Ge2SeS2 [Cc] | DFT-PBEsol | atomic volume 29.4 Å³ per atom